When a gold dopant on an yttrium site in YAG garnet is calculated with DD-RSH-CAM, the distance between Au and its nearest neighbor O in the +2 charge state is 2.03 angstrom, the Au off-site displacement, q = +2 is 0.08 angstrom, the distance between Au and its nearest neighbor O in the +1 charge state is 2.03 angstrom, the Au off-site displacement, q = +1 is 0.03 angstrom, the distance between Au and its nearest neighbor O in the 0 charge state is 2.07 angstrom and the Au off-site displacement, q = 0 is 0.01 angstrom.